Simulation summary

With PBEsol+DMFT, we obtain for Cu-site Ti in chalcopyrite CuBS₂ (x_Ti = 25%) a largest lasting moment of a d shell in the paramagnet of 2.563 μB and a largest instantaneous moment of a d shell of 2.742 μB. Calculations on a PtCeSi(100) slab (#109) (slab thickness = 10.2 Å) with MACE-MPA-0 (machine-learned potential) yield a surface energy of 1.2 J/m2. With DFT (PBEsol), we obtain for a neutral N vacancy (site 3 of 8) in MoW₅Ta₂N₈ (#1) (32-atom host supercell, chemical potentials taken from the elemental phases) a formation energy of 0.3 eV. With HSE12s, we obtain for the (001) surface of TiCoAl (Cmcm) (8.0 Å film) (remark: doubtful: it includes the strain energy of another functional's geometry) a surface energy of 2.4 J/m2.